Calculated properties

According to r2SCAN on r2SCAN+rVV10 geometries, a surface Si atom (bonded to 3 O, and to F of the adsorbate; 0.8 Å below the adsorbate-free surface's top heavy atom) beside adsorbed atomic F on (101) face of alpha-cristobalite SiO2 carrying 4.9 hydroxyls per square nanometre as single silanols (areal coverage of 0.61 per square nanometer) (remark: at best metastable, as a reacted form is lower; a bond of the surface opens) has an initial-state Bader charge of Si (no core hole) of 3.25 e and a Q_Bader of Si (final state, incl. core-hole charge) of 3.54 e. According to binary-encounter-Bethe (BEB) theory on Hartree-Fock orbitals with an ωB97M-V threshold, gaseous SeH(NiPr2) (name: (diisopropylamido)hydridoselenium) (remark: not checked against measurements) has a Maxwell-averaged electron ionisation rate coefficient ⟨σv⟩ at Te = 2 eV of 7.4e-16 m³/s, a Maxwell-averaged electron ionisation rate coefficient ⟨σv⟩ at Te = 3 eV of 5.1e-15 m³/s, a Maxwell-averaged electron ionisation rate coefficient ⟨σv⟩ at Te = 5 eV of 3.1e-14 m³/s and a Maxwell-averaged electron ionisation rate coefficient ⟨σv⟩ at Te = 10 eV of 1.6e-13 m³/s. At the HSE06 level, interstitial H near the interface of orthorhombic HfO2(100) on amorphous SiO2 (4.0 Å into the orthorhombic HfO2 from interface 2, bonded to 1 O at charge +1, bonded to 3 Hf at charge -2) (remark: one site in one model; its depth differs with its charge) shows a total spin moment in charge state -2 of 1 μ_B, a length of the shortest bond formed by the H atom, with Hf, charge state -2 of 1.927 Å, an IAO charge of the H atom, charge state -2 of -0.23 e and a highest Hirshfeld atomic spin density, on Hf, q = -2 of 0.29 μ_B. At the transition-state theory on RPBE level, a single Au adatom at a close-packed step of fcc Co(100) (remark: the same calculation in r2SCAN+rVV10 missed its lab check on barriers; the prefactor is assumed, and may be tenfold off) shows a rate constant k(25 °C) per path for descent of the step by the exchange mechanism of 4.6e-05 s⁻¹, a rate constant k(100 °C) per path for descent of the step by the exchange mechanism of 0.093 s⁻¹, a rate constant k(250 °C) per path for descent of the step by the exchange mechanism of 560 s⁻¹ and a rate constant k(400 °C) per path for descent of the step by the exchange mechanism of 69000 s⁻¹. According to harmonic transition-state theory on rev-vdW-DF2, the decomposition of CH3CH2I* to CH3CHI* + H* on the (110) surface of molybdenum precovered with ethylbenzene at 1.7 molecules per square nanometer (1.75 nm² cell, PhEt: ethylbenzene) (remark: this method missed its lab check on clean surfaces' barriers; the barrier may be far too high, as the path may not begin at the reactant's lowest pose; the layer rearranges into a higher form than its reference, and a lower one may exist; the search may have missed a lower arrangement of the layer; the path may rise further; any barrier to entering the layer is left out; only an estimate, as no saddle converged; further bonds break past the saddle) has a log₁₀ of the reaction probability per gas-surface collision at 300 °C, without blocking by the layer of -6.6. At the r2SCAN+rVV10 level, CF2 adsorbed at the bare (100) facet of NiO (coverage 0.73 × 10¹⁴ cm⁻², molecular state) (remark: no Hubbard U) shows a q_ads (Bader, net) of -0.05 e, a VL shift upon adsorption of 0.42 eV and an unsigned net spin moment of the adsorbate by Hirshfeld population analysis of 0.08 μ_B. At the collision-limit rate theory on ωB97M-V//ωB97X-D3(BJ) level, the gas-phase ligand exchange Ti(CH3)Cl3 + AlH(CH3)2 → TiH(CH3)Cl2 + Al(CH3)2Cl (remark: not checked against measurements; no saddle was found, and the real rate may be far lower) shows a log10 of an upper limit on the rate constant (cm³ molecule⁻¹ s⁻¹) at 100 °C in the high-pressure limit of -10.2, a log10 of an upper limit on the rate constant (cm³ molecule⁻¹ s⁻¹) at 200 °C in the high-pressure limit of -9.9, a log10 of an upper limit on the rate constant (cm³ molecule⁻¹ s⁻¹) at 300 °C in the high-pressure limit of -9.7 and a log10 of an upper limit on the rate constant (cm³ molecule⁻¹ s⁻¹) at 400 °C in the high-pressure limit of -9.6. At the HSE06 ΔSCF on r2SCAN+rVV10 geometries level, an N atom (in C4H12N2Sn; bonded to 2 C and Sn, and to Al of the surface) of reacted Sn(NMe2)4 (split into C4H12N2Sn (on Al and N), C2H6N (on Al and N) and C2H6N (on Al)) on clean AlN(10-10) (areal coverage of 0.59 per square nanometer) (remark: not checked against measurements; other products may be lower) shows a XPS chemical shift of N 1s relative to nitrogen bonded to 2 C and Sn in gaseous tetrakis(dimethylamino)tin of -0.63 eV.